Simulation summary

Formula & Space group & Theory & Result & experiment \\
\hline
Lu2AuO2I3 & P-1 & r2SCAN & density 6.75 g/cm³; energy above competing phases 38 meV/atom; cohesive energy 4.86 eV/atom & - \\
Cs$_2$NaScI$_6$ & Fm$\bar{3}$m, #225 & r2SCAN+rVV10 & density 4.34 g/cm³; energy above competing phases 14 meV/atom; cohesive energy 3.17 eV/atom & - \\
SrMgMnBi$_2$ & P$\bar{3}$m1, #164 & r2SCAN & density 6.24 g/cm³; energy above competing phases 9 meV/atom; cohesive energy 2.87 eV/atom & - \\
Tc$_3$P & I$\bar{4}$2m, #121 & r2SCAN & density 9.95 g/cm³; energy above competing phases -25 meV/atom; cohesive energy 5.92 eV/atom; states at Fermi level 0.64 per eV per atom & - \\
VMnFeSi & F$\bar{4}$3m, #216 & PBE & density 7.08 g/cm³; cohesive energy 5.23 eV/atom; states at Fermi level 0.19 per eV per atom & - \\
Nb$_2$V$_2$O$_7$F$_5$ & P1, #1 & r2SCAN+rVV10 & density 3.84 g/cm³; cohesive energy 5.93 eV/atom & - \\
Cs$_2$V$_4$O$_{11}$ & Pmm2, #25 & r2SCAN+rVV10 & density 3.81 g/cm³; energy above competing phases 10 meV/atom; cohesive energy 5.67 eV/atom & - \\
half-Heusler TiPtGe & F$\bar{4}$3m, #216 & r2SCAN & density 9.97 g/cm³; cohesive energy 5.72 eV/atom & - \\
IrLa$_2$I$_2$ & R$\bar{3}$m & PBE & density 6.31 g/cm³; energy above competing phases 31 meV/atom; cohesive energy 4.87 eV/atom; states at Fermi level 0.66 per eV per atom & - \\
BaZrN$_2$ & P4/nmm, #129 & r2SCAN+rVV10 & density 5.89 g/cm³; energy above competing phases -135 meV/atom; cohesive energy 6.05 eV/atom & - \\
bismuth sulfoiodide & Pnma, #62 & r2SCAN & density 5.67 g/cm³; energy above competing phases 11 meV/atom; cohesive energy 2.64 eV/atom & BiSI (paraelectric phase I, Pnma): density 6.6 g/cm³ \\
Na$_3$TaSe$_2$S$_2$ & Fmm2, #42 & r2SCAN+rVV10 & density 4.08 g/cm³; energy above competing phases 16 meV/atom; cohesive energy 4.15 eV/atom & - \\
Ti$_3$As$_2$Te$_2$ & R$\bar{3}$m, #166 & rev-vdW-DF2 & density 6.14 g/cm³; states at Fermi level 0.56 per eV per atom & - \\
Rb$_2$Na$_9$LiO$_6$ & Pm, #6 & r2SCAN & density 2.99 g/cm³; energy above competing phases 30 meV/atom; cohesive energy 2.99 eV/atom & - \\
YSeF & Pnma & r2SCAN & density 4.81 g/cm³; energy above competing phases -4 meV/atom; cohesive energy 5.73 eV/atom & - \\
Heusler Ni$_2$HfAl & - & r2SCAN & density 9.72 g/cm³; energy above competing phases -20 meV/atom; cohesive energy 5.45 eV/atom; states at Fermi level 0.67 per eV per atom & - \\
Co$_5$Al$_3$O$_{12}$ & Pc, #7 & r2SCAN+U & density 5.54 g/cm³; energy above competing phases 30 meV/atom & - \\
Rb$_2$SbBrCl$_4$ & Cm, #8 & r2SCAN+rVV10 & density 3.33 g/cm³; energy above competing phases 20 meV/atom; cohesive energy 3.03 eV/atom & - \\
CsK$_2$As & Fm$\bar{3}$m, #225 & r2SCAN & density 3.36 g/cm³; energy above competing phases 3 meV/atom; cohesive energy 1.76 eV/atom & - \\
MnFeSc2O6 & P21/c & r2SCAN & density 4.84 g/cm³; energy above competing phases 64 meV/atom; cohesive energy 6.12 eV/atom & - \\
CdNi$_4$Ho & F$\bar{4}$3m & r2SCAN & density 10.19 g/cm³; energy above competing phases -45 meV/atom; states at Fermi level 0.50 per eV per atom & - \\
LiCu(BF$_4$)F$_2$ & Ama2, #40 & r2SCAN & density 2.40 g/cm³; energy above competing phases 61 meV/atom; cohesive energy 4.55 eV/atom & - \\
CsAgF$_6$ & R$\bar{3}$, #148 & r2SCAN+rVV10 & density 4.45 g/cm³; energy above competing phases -39 meV/atom; cohesive energy 2.72 eV/atom & - \\
inverse Heusler Fe$_2$RuSi & - & r2SCAN & density 8.36 g/cm³; energy above competing phases 26 meV/atom; cohesive energy 5.39 eV/atom; states at Fermi level 0.47 per eV per atom & - \\
SrZnSn & P6$_3$/mmc, #194 & r2SCAN & density 5.33 g/cm³; energy above competing phases -49 meV/atom; cohesive energy 2.80 eV/atom; states at Fermi level 0.13 per eV per atom & - \\
Cr$_2$VS$_4$ & C2/m, #12 & r2SCAN & density 3.98 g/cm³; cohesive energy 4.49 eV/atom & - \\
Y$_5$Pt$_3$Hg$_2$Pb$_5$ & I$\bar{4}$m2, #119 & r2SCAN & density 10.39 g/cm³; energy above competing phases -12 meV/atom; cohesive energy 4.34 eV/atom; states at Fermi level 0.28 per eV per atom & - \\
Mg3Nb6O11 & P-3m1 & r2SCAN & density 5.66 g/cm³; cohesive energy 6.43 eV/atom & - \\
NbVO3(OH) & Cc & r2SCAN+rVV10 & density 5.00 g/cm³; cohesive energy 6.05 eV/atom & - \\
RbNaHfF$_6$ & P4/nmm, #129 & r2SCAN & density 4.18 g/cm³; energy above competing phases 11 meV/atom; cohesive energy 5.17 eV/atom & - \\
NbSeCl3 & P2/c & PBE & density 3.02 g/cm³; energy above competing phases -4 meV/atom; cohesive energy 3.96 eV/atom & - \\
Sc$_2$Ti$_2$IrB$_5$ & Cmcm, #63 & r2SCAN & density 6.47 g/cm³; energy above competing phases 55 meV/atom; cohesive energy 6.54 eV/atom; states at Fermi level 0.20 per eV per atom & - \\